First-principles data

Rb$_2$PdSSe (1 0 0) surface in Cmc2$_1$, #36, 3.7 Å thick layer | HISS | EA 1.68 eV
Zr4CN in I41md | PBEsol | lowest zone-center optical phonon frequency (negative if imaginary) 59.64 1/cm
ZrPtSe$_2$Te$_2$ in P-3m1, #164, neutral platinum vacancy (V$_{\mathrm{Pt}}$), 24-atom supercell | HSE06 | average DOS within approximately ±0.4 eV of the Fermi level 0.234 states/eV per atom
W3MoC4 in P-6m2, (11-20) surface, 4.3 Å film | rev-vdW-DF2 (remark: doubtful: it includes the strain energy of another functional's geometry) | surface energy σ 4.19 J/m2
MoCoSi in F-43m, (110) surface, 7.8 Å film | PBEsol | mean NN distance 2.300 Å | z$_{max}$ − z$_{min}$ of the slab's atomic positions 6.049 Å | smallest interatomic separation 2.242 Å
titanium telluride (Ti$_2$Te$_3$) in C2/m, #12 | MS-B86bl (remark: doubtful: it includes the strain energy of another functional's geometry) | E$_f$ -0.71 eV per atom
Cu$_2$SnSSe$_2$ (1 1 0) surface in Cmc2$_1$, #36, 17.6 Å thick layer | HSE06 | EA 4.82 eV
CaScPt2Ga2 in P-3m1, neutral Pt-on-Ga antisite, 36-atom cell, from the pure elements | r2SCAN+SOC (remark: doubtful: it includes the strain energy of another functional's geometry) | formation energy 0.54 eV
intermetallic TiCr$_2$ in Fd-3m, #227, lutetium-for-titanium substitution (Lu$_{\mathrm{Ti}}$), 1/8 substitution | HSE06 | average DOS within approximately ±0.4 eV of the Fermi level 0.468 states/eV per atom
hafnium zirconium niobium silicide (HfZrNb$_2$Si$_2$) in I4mm, #107, aluminum-for-silicon substitution (Al$_{\mathrm{Si}}$) (next to 4 Hf, 4 Nb and 1 Zr), 1/10 substitution | r2SCAN | substitution energy E$_{sub}$ 1.41 eV
LaAg2Zn in R-3m | optB88-vdW | average DOS within approximately ±0.2 eV of the Fermi level 0.692 states/eV per atom | Fermi-surface average of v$_F$ 4.881 10⁵ m/s
Nb2IrRh in P4/mmm, neutral H interstitial, 32-atom cell | HSE03 | average DOS within approximately ±0.4 eV of the Fermi level 0.676 states/eV per atom
intermetallic Sc$_2$PtPd in P4/mmm, #123, neutral palladium antisite on the platinum site (Pd$_{\mathrm{Pt}}$), 32-atom simulation cell, with respect to the elemental phases | r2SCAN+SOC | formation energy 0.75 eV
lead oxide (Pb$_2$O$_3$) in P2$_1$/c, #14, (0 0 1) face, 10.8 Å thick layer | PBEsol | calculated smallest direct gap 0.989 eV
SnGe2 in Imma, (110) surface, 4.0 Å film, hydrogen-capped | r2SCAN | z$_{max}$ − z$_{min}$ of the non-H nuclei in the slab 3.434 Å | minimum pair distance r$_{min}$ (H atoms omitted) 2.423 Å
rhodium antimonide (RhSb) in Pnma, #62, (0 0 1) face, 15.8 Å thick layer | HSE06 | calculated bandgap 0.00 eV
hafnium molybdenum nitride (Hf$_5$MoN$_6$) in P-62m, #189 | r2SCAN | average DOS within approximately ±0.4 eV of the Fermi level 0.320 states/eV per atom
L12 Ni$_3$Ge (1 1 1) surface, 6.1 Å thick layer | r2SCAN | mean NN distance 2.465 Å | z$_{max}$ − z$_{min}$ of the slab's atomic positions 4.197 Å | smallest interatomic separation 2.457 Å
cotunnite (PbCl2) in Pnma, (110) surface, 3.6 Å film | PBEsol | surface energy σ 0.20 J/m2
BaAg$_2$SiSe$_2$Te$_2$ in Fmm2, #42 | PBEsol | mean atomic volume 28.0 Å³ per atom
intermetallic Pd$_3$Ag$_2$Sn in Cmmm, #65 | PET-OMat-S (machine-learned potential) | K$_0$ 121 GPa
K$_2$GeSe$_3$ in P-1, #2, silver-for-potassium substitution (Ag$_{\mathrm{K}}$) (site 1 of 2), 1/12 substitution | r2SCAN | cell parameter a 6.834 Å | b-axis lattice constant 7.387 Å | unit-cell edge length c 8.606 Å | average distance from the impurity site to the 6 nearest atoms 3.046 Å | ΔV$_{atom}$/V$_{atom}$ -1.247 %
thallium mercury chloride (TlHgCl$_3$) in Pnma, #62, (0 0 1) face, 13.9 Å thick layer | r2SCAN | VBM depth below vacuum 6.74 eV
barium indium gallium oxide (Ba$_2$InGaO$_5$) in Ima2, #46 | r2SCAN | calculated largest gap near E$_F$ 2.171 eV | calculated E$_{gap}$ (HOMO-LUMO) 2.171 eV